{"compound": "product complex of the gas-phase protolysis Ir(MeCp)(chd) + HI → Ir(chd)I + MeCpH", "system": "singlet; MeCpH: 1-methylcyclopentadiene, chd: 1,3-cyclohexadiene", "method": "ωB97X-D3(BJ)", "separation of the hydrogen and carbon atoms between which the reaction forms a bond [Å]": 1.10, "Mayer bond order of the H–C bond formed in the reaction": 0.95}
{"compound": "product complex (PC) for Pt(CH2CHCH2)2 + CH3OH → Pt(CH2CHCH2)(CH3O) + CH3CHCH2 (protolysis, gas phase)", "system": "singlet", "method": "ωB97X-D3(BJ)", "separation of the hydrogen and carbon atoms between which the reaction forms a bond [Å]": 1.10, "Mayer bond order of the H–C bond formed in the reaction": 0.95}